LiAgSn2Si3As6 (I222) was studied in r2SCAN+rVV10, where its formation enthalpy equals -0.16 eV per atom.

Within r²SCAN, Fe12Dy2As7 (#174) is found to have a formation enthalpy of -0.31 eV per atom.

Within r²SCAN, Ta4Ir4Sn3Sb (P-43m) is found to have a formation enthalpy of -0.55 eV per atom.

Nb5Ba2O9 (#123) was studied in r²SCAN, where its formation enthalpy equals -2.82 eV per atom.

SnAl2Cu13S16 (#8) was studied in r²SCAN, where its formation enthalpy equals -0.40 eV per atom.

Within r²SCAN, Fe3Co9Si4 (Cmmm) is found to have a formation enthalpy of -0.38 eV per atom.

BeMgSe2 (#160) was studied in r2SCAN+rVV10, where its formation enthalpy equals -1.09 eV per atom.

Within r²SCAN, MoLi2SiN4 (#82) is found to have a formation enthalpy of -0.88 eV per atom.